Computed values

compound & system & functional & remark & Fe-Si internuclear distance across the new bond in the optimized product structure [Å] \\
\hline
silicon (100)-(2×1) surface, dimer dangling bonds each saturated by one H & reaction Si-H* + FeCp2 → Si-Fe(C5H5)* + CpH (ligand exchange on a hydrogen-ended surface), surface cell area 1.18 nm² & r2SCAN+rVV10 & its electronic state is in doubt & 2.31 \\